amorphous In-Ga-Zn oxide (In:Ga:Zn = 3:1:2), Zn atom (bonded to 4 O; 3.58 Å from the defect) at interstitial H (charge -1; as a hydroxyl; nearest metals Ga at 2.3 Å, In at 2.7 Å, In at 2.7 Å, Zn at 3.1 Å and In at 3.2 Å) by DFT (r2SCAN) (remark: such values missed their lab check; a learned potential made the glass; metals trap two of the electrons, and in HSE06 such forms are almost never as stable as charge +1; includes a lasting rearrangement of the glass) -> ⁶⁷Zn NQCC (C_Q) -29.9 MHz, electric-field-gradient (EFG) asymmetry η 0.34
a-Ga-Zn-O (cation ratio Ga:Zn = 1:5), Zn atom (bonded to 4 O; 2.89 Å from the defect) at an O vacancy (charge +2; the missing O was bonded to 4 Zn; nearest metals Zn at 2.1 Å, Zn at 2.3 Å, Zn at 2.3 Å, Zn at 2.4 Å and Zn at 2.9 Å) by DFT (r2SCAN) (remark: such values missed their lab check; a learned potential made the glass) -> ⁶⁷Zn NQCC (C_Q) -20.3 MHz, electric-field-gradient (EFG) asymmetry η 0.27
amorphous InGaZnO4 (a-InGaZnO4), Zn atom (bonded to 4 O; to 5 O without the defect; 2.10 Å from the defect) at an O vacancy (charge 0; the missing O was bonded to 1 In and 3 Zn; nearest metals In at 1.5 Å, Zn at 2.0 Å, Zn at 2.1 Å, Zn at 2.2 Å and Ga at 3.9 Å) by LAK on r²SCAN geometries (remark: such values missed their lab check; a learned potential made the glass) -> ⁶⁷Zn NQCC (C_Q) -16.0 MHz
amorphous Ga-Zn oxide (Ga:Zn = 2:1), Zn atom (bonded to 4 O at 1.93 to 2.15 Å), defect-free, quenched sample 2 by r²SCAN with semicore states (remark: such values missed their lab check; a learned potential made the glass) -> ⁶⁷Zn NQCC (C_Q) 26.2 MHz
a-InGaZnO (In:Ga:Zn = 2:1:2), Zn atom (bonded to 4 O; 2.49 Å from the defect) at an O vacancy holding two H (charge 0; as two H on metals; the missing O was bonded to 3 In and 1 Ga; nearest metals Ga at 1.9 Å, In at 2.3 Å, In at 2.6 Å, In at 2.6 Å and Ga at 3.3 Å) by LAK on r²SCAN geometries (remark: such values missed their lab check; a learned potential made the glass) -> ⁶⁷Zn NQCC (C_Q) 29.5 MHz
a-In-Zn-O (cation ratio In:Zn = 1:5), Zn atom (bonded to 4 O; 2.45 Å from the defect) at interstitial H (charge +1; as a hydroxyl; nearest metals Zn at 2.4 Å, Zn at 2.4 Å, Zn at 2.4 Å, Zn at 2.5 Å and Zn at 2.5 Å) by HSE06 on r²SCAN geometries (remark: such values missed their lab check; a learned potential made the glass) -> ⁶⁷Zn NQCC (C_Q) 8.1 MHz
a-Ga-Zn-O (cation ratio Ga:Zn = 1:1), Zn atom (bonded to 3 O; to 4 O without the defect; 2.77 Å from the defect) at an O vacancy (charge +2; the missing O was bonded to 2 Ga and 2 Zn; nearest metals Ga at 1.8 Å, Ga at 2.4 Å, Zn at 2.5 Å, Zn at 2.8 Å and Zn at 2.8 Å) by LAK on r²SCAN geometries (remark: such values missed their lab check; a learned potential made the glass; includes a lasting rearrangement of the glass) -> ⁶⁷Zn NQCC (C_Q) 53.4 MHz
a-In-Zn-O (cation ratio In:Zn = 1:3), Zn atom (bonded to 4 O at 1.95 to 2.11 Å), non-defective cell, melt-quench realization 1 by LAK on r²SCAN geometries (remark: such values missed their lab check; a learned potential made the glass) -> ⁶⁷Zn NQCC (C_Q) 17.0 MHz
a-InGaZnO (In:Ga:Zn = 1:3:2), Zn atom (bonded to 4 O; 3.30 Å from the defect) at interstitial H (charge +1; as a hydroxyl; nearest metals Ga at 2.4 Å, In at 2.7 Å, In at 2.7 Å, Ga at 3.0 Å and Zn at 3.3 Å) by LAK on r²SCAN geometries (remark: such values missed their lab check; a learned potential made the glass) -> ⁶⁷Zn NQCC (C_Q) 17.9 MHz
amorphous In-Zn oxide (In:Zn = 2:1), Zn atom (bonded to 4 O at 1.88 to 2.02 Å), defect-free, quenched sample 2 by HSE06 on r²SCAN geometries (remark: such values missed their lab check; a learned potential made the glass) -> ⁶⁷Zn NQCC (C_Q) 18.9 MHz
amorphous In-Ga-Zn oxide (In:Ga:Zn = 5:1:6), Zn atom (neighbours O at 1.88, 1.94 and 2.11 Å; H at 1.62 Å; nearest metal Zn at 2.72 Å; 1.62 Å from the defect) at interstitial H (charge -1; as H on metal; nearest metals Zn at 1.6 Å, In at 2.0 Å, Zn at 3.0 Å, Ga at 3.1 Å and Zn at 3.2 Å) by LAK on r²SCAN geometries (remark: such values missed their lab check; a learned potential made the glass; usually not the lowest form at this charge) -> ⁶⁷Zn NQCC (C_Q) 29.7 MHz, electric-field-gradient (EFG) asymmetry η 0.53
a-InGaZnO (In:Ga:Zn = 1:1:2), Zn atom (bonded to 4 O at 1.96 to 2.08 Å), non-defective cell, melt-quench realization 1 by DFT (r2SCAN) (remark: such values missed their lab check; a learned potential made the glass) -> ⁶⁷Zn NQCC (C_Q) -13.3 MHz, electric-field-gradient (EFG) asymmetry η 0.67